Calculated properties

removal of one chlorine atom from an isolated MoF3Cl molecule to leave MoF3
functional: CCSD(T)//ωB97X-D3(BJ)
remark: not checked against measurements
BDE(0 K): 3.21 eV

removal of one fluorine atom from an isolated TiHF2 molecule to leave TiHF
functional: ωB97M-V//ωB97X-D3(BJ)
remark: not checked against measurements
BDE(0 K): 6.33 eV

bond scission in a free Ga(OAc) molecule yielding Ga and OAc
functional: CCSD(T)//ωB97X-D3(BJ)
remark: not checked against measurements
BDE(0 K): 4.76 eV

gas-phase dissociation InMe2(NHMe) → InMe(NHMe) + CH3
functional: B2GP-PLYP-D3(BJ)//ωB97X-D3(BJ)
remark: not checked against measurements
BDE(0 K): 2.64 eV